DFT results

| Compound | System | Method | Remark | Initial-state oxygen 1s core-electron binding energy minus its mean value in the film without defects [eV] | Initial-state O 1s core-level binding energy shift relative to the same atom in the defect-free structure [eV] |
|---|---|---|---|---|---|
| amorphous-phase InGaZnO₄ | O atom (bonded to 2 In and 2 Zn; 2.72 Å from the defect) at an O vacancy holding one H (charge +1; as H on metal; the missing O was bonded to 3 In and 1 Zn; nearest metals Zn at 1.9 Å, In at 2.0 Å, In at 2.4 Å, In at 2.4 Å and Ga at 3.5 Å) | DFT (r2SCAN) | not checked against measurements; a learned potential made the glass; without the cell's charged background, about 0.2 eV higher per unit of positive charge; with the core hole its sign may differ | 0.76 | 0.46 |